DFT results

r2SCAN predicts that In5AsP2SO2 (#25) has an average distance between P and its 4 nearest neighbours of 2.530 angstrom.
HSE06+D3 predicts that HgPO2I (#11) has an average distance between P and its 4 nearest neighbours of 1.855 angstrom.
r2SCAN predicts that In2AsP (#8) has an average distance between P and its 4 nearest neighbours of 2.574 angstrom and an average distance between As and its 4 nearest neighbours of 2.628 angstrom.
r2SCAN predicts that Ga3AlP2N2 (#25) has an average distance between P and its 4 nearest neighbours of 2.285 angstrom.
r2SCAN gives In3AlPNSb2 (Pm) an average distance between P and its 4 nearest neighbours of 2.498 angstrom and an average distance between N and its 4 nearest neighbours of 2.187 angstrom.
r2SCAN gives AgHfPO5 (C2/c) an average distance between P and its 4 nearest neighbours of 1.541 angstrom.
HSE06 predicts that Ga3AlP3N (#6) has an average distance between P and its 4 nearest neighbours of 2.338 angstrom and an average distance between N and its 4 nearest neighbours of 2.037 angstrom.
r2SCAN predicts that Ga2Al2B2Sb5P (#5) has an average distance between P and its 4 nearest neighbours of 2.249 angstrom and an average distance between Sb and its 4 nearest neighbours of 2.549 angstrom.
r2SCAN predicts that In3Ga3Sb5P (#8) has an average distance between P and its 4 nearest neighbours of 2.525 angstrom and an average distance between Sb and its 4 nearest neighbours of 2.741 angstrom.
r2SCAN predicts that SrZrP2O8 (#12) has an average distance between P and its 4 nearest neighbours of 1.538 angstrom.
HSE06 gives Zn2SnSiAs2P2 (#1) an average distance between P and its 4 nearest neighbours of 2.393 angstrom.
r2SCAN predicts that In4P2NSb (#25) has an average distance between P and its 4 nearest neighbours of 2.560 angstrom.